First-principles data

According to LDA, 4L WSe2 in the AbA/CaC/AcA/CbC configuration (sites lettered from the bottom, anions in capitals) (remark: not checked against measurements) has a Δz between the facing atomic planes of layers 1 and 2 (bottom layer = 1) of 3.084 Å, a Δz between the facing atomic planes of layers 2 and 3 (bottom layer = 1) of 3.072 Å and a Δz between the facing atomic planes of layers 3 and 4 (bottom layer = 1) of 3.084 Å.
At the LDA level, a 5-layer stack of BN in Ab Ca Ab Ca Ac stacking (sites lettered from the bottom, anions in capitals) (remark: not checked against measurements) shows a Δz between the facing atomic planes of layers 1 and 2 (bottom layer = 1) of 3.224 Å, a Δz between the facing atomic planes of layers 2 and 3 (bottom layer = 1) of 3.228 Å, a Δz between the facing atomic planes of layers 3 and 4 (bottom layer = 1) of 3.228 Å and a Δz between the facing atomic planes of layers 4 and 5 (bottom layer = 1) of 3.248 Å.
At the r²SCAN+rVV10 level, few-layer MoS2 (N = 3) with an AbA-BcB-CaC stacking pattern (sites lettered from the bottom, anions in capitals) shows a Δz between the facing atomic planes of layers 1 and 2 (bottom layer = 1) of 3.103 Å and a Δz between the facing atomic planes of layers 2 and 3 (bottom layer = 1) of 3.103 Å.
According to rev-vdW-DF2, a 5-layer stack of WS2 in AbA CaC BcB CbC BcB stacking (sites lettered from the bottom, anions in capitals) (remark: not checked against measurements) has a Δz between the facing atomic planes of layers 1 and 2 (bottom layer = 1) of 3.051 Å, a Δz between the facing atomic planes of layers 2 and 3 (bottom layer = 1) of 3.050 Å, a Δz between the facing atomic planes of layers 3 and 4 (bottom layer = 1) of 3.055 Å and a Δz between the facing atomic planes of layers 4 and 5 (bottom layer = 1) of 3.056 Å.
At the rev-vdW-DF2 level, a trilayer with MoSe2 as the bottom and middle layers, WSe2 as the top layer and AbA CaC AcA stacking order (sites lettered from the bottom, anions in capitals, strained to a common lattice) (remark: not checked against measurements) shows a Δz between the facing atomic planes of layers 1 and 2 (bottom layer = 1) of 3.155 Å and a Δz between the facing atomic planes of layers 2 and 3 (bottom layer = 1) of 3.169 Å.
At the r²SCAN+rVV10 level, 4L MoSe2 in the AbA/CaC/AcA/CbC configuration (sites lettered from the bottom, anions in capitals) shows a Δz between the facing atomic planes of layers 1 and 2 (bottom layer = 1) of 3.250 Å, a Δz between the facing atomic planes of layers 2 and 3 (bottom layer = 1) of 3.244 Å and a Δz between the facing atomic planes of layers 3 and 4 (bottom layer = 1) of 3.250 Å.
At the r²SCAN+rVV10 level, a 6-layer stack of H-MoTe2 in AbA BcB AbA BcB AbA BcB stacking (sites lettered from the bottom, anions in capitals) shows a Δz between the facing atomic planes of layers 1 and 2 (bottom layer = 1) of 3.567 Å, a Δz between the facing atomic planes of layers 2 and 3 (bottom layer = 1) of 3.560 Å, a Δz between the facing atomic planes of layers 3 and 4 (bottom layer = 1) of 3.558 Å, a Δz between the facing atomic planes of layers 4 and 5 (bottom layer = 1) of 3.559 Å and a Δz between the facing atomic planes of layers 5 and 6 (bottom layer = 1) of 3.569 Å.
According to optB86b-vdW, a 4-layer stack of InSe in AbbA CaaC AccA CaaC stacking (sites lettered from the bottom, anions in capitals) (remark: not checked against measurements) has a Δz between the facing atomic planes of layers 1 and 2 (bottom layer = 1) of 3.011 Å, a Δz between the facing atomic planes of layers 2 and 3 (bottom layer = 1) of 3.073 Å and a Δz between the facing atomic planes of layers 3 and 4 (bottom layer = 1) of 3.076 Å.
According to optB86b-vdW, 3L MoS2/WS2/MoS2 (AbA BcB AbA, bottom → top) (sites lettered from the bottom, anions in capitals, strained to a common lattice) (remark: not checked against measurements) has a Δz between the facing atomic planes of layers 1 and 2 (bottom layer = 1) of 3.056 Å and a Δz between the facing atomic planes of layers 2 and 3 (bottom layer = 1) of 3.056 Å.
At the LDA level, a 3-layer stack of GaS in AbbA CaaC AbbA stacking (sites lettered from the bottom, anions in capitals) (remark: not checked against measurements) shows a Δz between the facing atomic planes of layers 1 and 2 (bottom layer = 1) of 3.016 Å and a Δz between the facing atomic planes of layers 2 and 3 (bottom layer = 1) of 3.016 Å.
At the rev-vdW-DF2 level, a stack of α-In2Se3-type In2S3 (fourfold side down), α-In2Se3-type In2S3 (fourfold side up) and α-In2Se3-type In2S3 (fourfold side up) (bottom to top) in AbBcA BaCcB CbAaC stacking (sites lettered from the bottom, anions in capitals) (remark: not checked against measurements; rough, as the gap is nearly or fully closed) shows a Δz between the facing atomic planes of layers 1 and 2 (bottom layer = 1) of 2.871 Å and a Δz between the facing atomic planes of layers 2 and 3 (bottom layer = 1) of 2.969 Å.